HSE gives the complex formed by the H interstitial and a N interstitial in AlN (charge +1, spin 1/2, about C1 symmetry, nucleus: H with 1 N at 1.03 Å, part of the defect, 1.92 Å from the atom with the most spin) an A_iso(¹H) of -15.1 MHz, an axial component b of the ¹H hyperfine tensor (with A∥ = a + 2b) of 8.86 MHz, a Voronoi atomic spin population ρ of 0.012 electrons, an atomic s spin population ρs (PAW sphere) of -0.004 electrons and a l = 1 component of the spin population in the atom's PAW sphere of 0.002 electrons.
r2SCAN on HSE06 geometries predicts that the complex formed by a Hf vacancy and the H interstitial in hafnon (HfSiO4) (charge 0, spin 1/2, about C1 symmetry, nucleus: H with 1 O at 0.97 Å, part of the defect, 2.74 Å from the atom with the most spin) (remark: this charge is never the stable one) has an A_iso(¹H) of 0.04 MHz, an axial component b of the ¹H hyperfine tensor (with A∥ = a + 2b) of 2.95 MHz and a Voronoi atomic spin population ρ of 0.000 electrons.
HSE gives a vacancy of Ge next to interstitial H in rutile GeO2 (P42/mnm) (charge -2, spin 1/2, about Cs symmetry, nucleus: H with 1 O at 0.98 Å, part of the defect, 2.95 Å from the atom with the most spin) an A_iso(¹H) of 0.02 MHz, an axial component b of the ¹H hyperfine tensor (with A∥ = a + 2b) of 2.48 MHz and a Voronoi atomic spin population ρ of 0.000 electrons.
HSE gives a vacancy of C next to interstitial H in C (Fd-3m) (charge 0, spin 3/2, about C3v symmetry, nucleus: H with 1 C at 1.12 Å, part of the defect, 1.95 Å from the atom with the most spin) (remark: a state with opposed spins is lower; not HSE06's ground state) an A_iso(¹H) of 0.81 MHz, an axial component b of the ¹H hyperfine tensor (with A∥ = a + 2b) of 7.12 MHz, a Voronoi atomic spin population ρ of 0.190 electrons, an atomic s spin population ρs (PAW sphere) of 0.001 electrons and a l = 1 component of the spin population in the atom's PAW sphere of 0.020 electrons.
r2SCAN on HSE06 geometries predicts that the complex formed by B on the C site and the H interstitial in 4H-SiC (4H polytype, charge -1, spin 1/2, on the quasi-cubic site of C, about Cs symmetry, nucleus: H with 1 B at 1.31 Å and 2 Si at 1.68 to 1.70 Å, part of the defect and with the most spin) (remark: this charge is never the stable one) has an A_iso(¹H) of 171 MHz, an axial component b of the ¹H hyperfine tensor (with A∥ = a + 2b) of 7.26 MHz and a Voronoi atomic spin population ρ of 0.155 electrons.
HSE gives the complex formed by the H interstitial and the H interstitial in ordered Hf0.5Zr0.5O2 (Pc) (polar orthorhombic phase, Hf and Zr in alternate (001) planes, charge -1, spin 1/2, about C1 symmetry, nucleus: H with 1 H at 0.82 Å, 1 Hf at 2.18 Å and 2 Zr at 2.22 to 2.48 Å, part of the defect, 2.63 Å from the atom with the most spin) (remark: this charge is never the stable one) an A_iso(¹H) of 84.3 MHz, an axial component b of the ¹H hyperfine tensor (with A∥ = a + 2b) of 10.0 MHz, a Voronoi atomic spin population ρ of 0.141 electrons, an atomic s spin population ρs (PAW sphere) of 0.021 electrons and a l = 1 component of the spin population in the atom's PAW sphere of 0.006 electrons.
r2SCAN on HSE06 geometries gives the complex formed by N on the O site and the H interstitial in quartz (SiO2) (P3221) (charge -1, spin 1/2, about C1 symmetry, nucleus: H with 1 N at 1.08 Å, part of the defect and with the most spin) (remark: this charge is never the stable one) an A_iso(¹H) of 29.2 MHz, an axial component b of the ¹H hyperfine tensor (with A∥ = a + 2b) of 26.5 MHz and a Voronoi atomic spin population ρ of 0.267 electrons.
DD-PBE0 on HSE06 geometries gives O on N's site next to interstitial H in Si2N2O (Cmc21) (charge -1, spin 1/2, about C1 symmetry, nucleus: H with 1 Si at 1.47 Å, part of the defect, 2.75 Å from the atom with the most spin) (remark: this charge is never the stable one) an A_iso(¹H) of 63.8 MHz, an axial component b of the ¹H hyperfine tensor (with A∥ = a + 2b) of 4.05 MHz and a Voronoi atomic spin population ρ of 0.084 electrons.
PBEsol on HSE06 geometries gives the complex formed by N on the O site and the H interstitial in tetragonal rutile SnO2 (charge +1, spin 1/2, about Cs symmetry, nucleus: H with 1 O at 0.98 Å, part of the defect, 3.05 Å from the atom with the most spin) (remark: a lower, rearranged state exists) an A_iso(¹H) of 0.66 MHz, an axial component b of the ¹H hyperfine tensor (with A∥ = a + 2b) of 2.27 MHz and a Voronoi atomic spin population ρ of 0.000 electrons.
PBEsol on HSE06 geometries predicts that N on O's site next to interstitial H in anatase TiO2 (I41/amd) (charge +1, spin 1/2, about Cs symmetry, nucleus: H with 1 N at 1.03 Å, part of the defect, 1.03 Å from the atom with the most spin) (remark: this charge is never the stable one) has an A_iso(¹H) of -39.2 MHz, an axial component b of the ¹H hyperfine tensor (with A∥ = a + 2b) of 23.4 MHz and a Voronoi atomic spin population ρ of 0.047 electrons.
r2SCAN on HSE06 geometries predicts that the complex formed by Mg on the Ga site and the H interstitial in β-Ga2O3 (charge +1, spin 1/2, on the Ga site with 6 O at a mean 2.00 Å, about C1 symmetry, nucleus: H with 1 O at 0.98 Å, part of the defect, 3.62 Å from the atom with the most spin) has an A_iso(¹H) of -0.01 MHz, an axial component b of the ¹H hyperfine tensor (with A∥ = a + 2b) of 1.20 MHz and a Voronoi atomic spin population ρ of 0.000 electrons.
r2SCAN on HSE06 geometries predicts that the complex formed by Si on the Al site and the H interstitial in α-Al2O3 (charge -1, spin 1/2, about C3 symmetry, nucleus: H with 1 Si at 1.41 Å and 1 Al at 1.77 Å, part of the defect, 1.41 Å from the atom with the most spin) has an A_iso(¹H) of 11.1 MHz, an axial component b of the ¹H hyperfine tensor (with A∥ = a + 2b) of 4.70 MHz and a Voronoi atomic spin population ρ of 0.005 electrons.